First-principles data

HSE06+D3(BJ) gives the point defect Sb(Se) (site 1 of 4) in HfSn3Se8 [P-1] (1 out of 16) (remark: doubtful: it includes the strain energy of another functional's geometry) a substitution energy E_sub of 2.29 eV.
SOGGA11 predicts that the point defect Bi(Ge) in pyrite-type GeN2 (1 out of 8) has a substitution energy E_sub of 5.08 eV.
PET-OMat-S (machine-learned potential) predicts that the point defect Sb(Zn) in wurtzite-stannite Ag2ZnGeS4 (1 out of 4) has a substitution energy E_sub of 2.13 eV.
rVV10 predicts that I substituting for Te (4-fold site) in TaTe2Br2 [C2/m] (1 in 16) has a substitution energy E_sub of -0.33 eV.